Computed values

Crystal	Symmetry	Case	Method	Remark	Result
PdNbGe	No. 189	-	optB88-vdW	-	formation energy from the elements -0.36 eV/atom
NiPd$_7$	No. 225	-	vdW-DF-C09	doubtful: the run may have ended in a false, metastable or unconverged electronic or spin state	magnetization M 0.00 Bohr magnetons per atom
PtNaPS$_4$	No. 140	-	r2SCAN+D3(BJ)-ATM	-	formation energy from the elements -0.72 eV/atom
ordered ZnSe$_{0.5}$Te$_{0.5}$	No. 160	-	PET-MAD-S 1.6 (machine-learned potential)	without LO-TO splitting	highest optical phonon frequency at Γ 224 cm^-1
PtSnHfS$_6$	No. 156	-	optB88-vdW	-	volume per atom 21.5 Å^3/atom
RbCsH$_4$N$_2$	No. 6	+3% isotropic strain within the (001) plane	PET-MAD-S 1.6+D3(BJ) (machine-learned potential)	-	strain-induced change in total energy 2.335 meV per atom; mean biaxial stress (tension positive) 0.765 GPa
ZnGa$_2$In	No. 123	-	HSE06 hybrid DFT	doubtful: it relaxed to a cell whose proportions differ from the given one's by over 8%	volume per atom 20.4 Å^3/atom
InAl3N3As	R3m	-	PET-OMat-S (machine-learned potential)	-	formation energy from the elements -0.55 eV/atom